First-principles data

Compound  Space group  Theory  Remark  net spin moment [μ_B/atom]
Hf12PbGe4C6Bi  P-6  DFT-LDA  -  0.0
Ba3In2N4  C2/c  r2SCAN meta-GGA  -  0.0
Ba3PbZrO7  I4mm  HSE06 hybrid DFT  -  0.0
BiCuO2  C2/c  HSE06 hybrid DFT  -  0.0
LiMoAsO6  P42nm  r2SCAN+rVV10  -  0.0
InGaAsP  R3m  r2SCAN meta-GGA  -  0.0
Co16BeAl15  Cmmm  r2SCAN meta-GGA  -  0.0
TlDy15O23(O2)  P1  r2SCAN meta-GGA  4f moments left out  0.0
Rh2InGe2  P-3m1  DFT (PBEsol)  -  0.0
CsCuPd3Se4  P3m1  r2SCAN+rVV10  -  0.0
Co2ZnSi  P4/mmm  r2SCAN meta-GGA  -  0.0
Sc2RuPt  Fm-3m  r2SCAN meta-GGA  -  0.0